Calculated properties

We ran DFT (r2SCAN) on monoclinic YP5 (P2_1/m) and found that its ΔH_f is -0.66 eV atom⁻¹.
We ran r2SCAN+rVV10 on tetragonal ZnCuTe2 (I-42d) and found that its relative energy of the α-NaFeO2-type phase is 162 meV/atom.
We ran DFT (r2SCAN) on orthorhombic Fe11MoSm (Imm2) and found that its ρ is 8.12 g cm⁻³, its energy above the lowest-energy combination of other phases is 69 meV/atom and its density of states at the Fermi level is 0.70 per eV per atom.
We ran DFT (r2SCAN) on the trigonal PtLa2Ge3 (21-31) surface (P-3m1) and found that its E_surf is 1.09 J m-2.